Calculated properties

NbAs (I41md), (107) surface by r2SCAN -> surface energy γ 2.04 J/m^2
Sc17Ti4Ta4C21 (P-1, No. 2), (1-11)-oriented surface by r2SCAN -> surface energy γ 2.10 J/m^2
LiZrTiTaC2S2 (R3m, No. 160), (01-18)-oriented surface by r2SCAN -> surface energy γ 0.95 J/m^2
Cr2AlC MAX phase, (10-12)-oriented surface by r2SCAN -> surface energy γ 2.07 J/m^2
In3GaN4 (Cm, No. 8), (10-1)-oriented surface by r2SCAN+rVV10 -> surface energy γ 1.67 J/m^2
Lu2Mg3Pb3 (P6_3/mcm, No. 193), (10-10)-oriented surface by r2SCAN -> surface energy γ 0.81 J/m^2
NiHf(BO3)2 (R-3, No. 148), (0001)-oriented surface by r2SCAN -> surface energy γ 1.02 J/m^2
Mg4ZnS5 (P2/m, No. 10), (11-4)-oriented surface by r2SCAN+rVV10 -> surface energy γ 0.67 J/m^2
Co2Al2Ge (P-3m1, No. 164), (10-10)-oriented surface, spin polarization neglected by r2SCAN -> surface energy γ 1.87 J/m^2
Al17P18H3 (Cm, No. 8), (20-1)-oriented surface by r2SCAN (remark: may be polar) -> surface energy γ 1.09 J/m^2
BiTe2 (P-3m1, No. 164), (11-20)-oriented surface by r2SCAN+rVV10 -> surface energy γ 0.29 J/m^2
Mg2Au3TaO6 (C2/m, No. 12), (110)-oriented surface by r2SCAN -> surface energy γ 1.05 J/m^2
InAl3Te6 (P3_2, No. 145), (10-12)-oriented surface by r2SCAN+rVV10 -> surface energy γ 0.53 J/m^2
TaNb38O40 (P1, No. 1), (2-10)-oriented surface by r2SCAN -> surface energy γ 1.67 J/m^2
MgCoAlO4 (P4_122, No. 91), (211)-oriented surface, spin polarization neglected by r2SCAN (remark: may be polar) -> surface energy γ 2.13 J/m^2
KTlIn2Se4 (P4/mcc, No. 124), (110)-oriented surface by r2SCAN+rVV10 (remark: may be polar) -> surface energy γ 0.75 J/m^2
Gd4IrTe3 (R-3m, No. 166), (01-18)-oriented surface by r2SCAN+rVV10 -> surface energy γ 0.75 J/m^2
In2GeTeSe (P3m1), (11-20) surface by r2SCAN+rVV10 -> surface energy γ 0.66 J/m^2
Ba2CuP2 (C2/m, No. 12), (40-1)-oriented surface by r2SCAN+rVV10 -> surface energy γ 0.63 J/m^2
Sr9Lu3ScGa2O18 (P-3c1, No. 165), (10-10)-oriented surface by r2SCAN -> surface energy γ 1.28 J/m^2
MoGa2 (P6_222, No. 180), (10-10)-oriented surface by r2SCAN -> surface energy γ 1.32 J/m^2
Mg3In4 (R-3, No. 148), (10-11)-oriented surface by r2SCAN+rVV10 -> surface energy γ 0.66 J/m^2
Mg5In4Ga4Se17 (I-4, No. 82), (101)-oriented surface by r2SCAN+rVV10 -> surface energy γ 0.61 J/m^2
Zr5Ir3Au7 (I4mm, No. 107), (110)-oriented surface by r2SCAN -> surface energy γ 1.34 J/m^2
Li2Fe3Ir8Al3 (Pm-3m, No. 221), (210)-oriented surface by r2SCAN -> surface energy γ 2.69 J/m^2
PbHf15O32 (P1), (1-31) surface by r2SCAN -> surface energy γ 1.45 J/m^2
Li2Ag8Pb5Mg5S20 (I-4, No. 82), (001)-oriented surface by r2SCAN -> surface energy γ 0.32 J/m^2
Ru4SnGe2Si (P1, No. 1), (011)-oriented surface by r2SCAN -> surface energy γ 1.75 J/m^2
Sr4Sb2Te (I-42d, No. 122), (001)-oriented surface by r2SCAN+rVV10 -> surface energy γ 0.75 J/m^2
AgZn2GaTe4 (I-42m, No. 121), (101)-oriented surface by r2SCAN -> surface energy γ 0.38 J/m^2
MnCr2O6 (P42/mnm), (201) surface by r2SCAN -> surface energy γ 1.13 J/m^2
SrPdIn2 (Cmcm, No. 63), (010)-oriented surface by r2SCAN -> surface energy γ 0.66 J/m^2